DFT results

With HISS, we obtain for the (10$\bar{1}$0) facet of hexagonal Zr$_3$PtNi$_2$Zn$_3$ in P$\bar{6}$2m, #189 (6.0 Å thick) a theoretical band gap of 0.00 eV.

With DFT (PBEsol), we obtain for YIrO4 in P21/c a theoretical band gap of 0.00 eV.

Calculations on trigonal Ni$_4$Co$_8$Pd$_3$Pt in P3m1, #156 with hybrid DFT (HSE06) yield a theoretical band gap of 0.00 eV.

With HISS+SOC, we obtain for the (110) surface of BiAlTe3 in P21/m (11.1 Å film) a theoretical band gap of 1.16 eV.

Calculations on the (11$\bar{2}$0) facet of rhombohedral BaThSb$_2$ in R$\bar{3}$m, #166 (9.2 Å thick) with HISS yield a theoretical band gap of 0.90 eV.

With hybrid DFT (HSE06), we obtain for the (11-20) surface of SrAg2Zn in R3m (6.8 Å film) a theoretical band gap of 0.00 eV.

Calculations on monoclinic Ni$_3$AuPb$_6$ in C2/m, #12 with HSEsol yield a theoretical band gap of 0.00 eV.

Calculations on cubic W$_3$Pt in Pm$\bar{3}$n, #223 with hybrid DFT (HSE06) yield a theoretical band gap of 0.00 eV.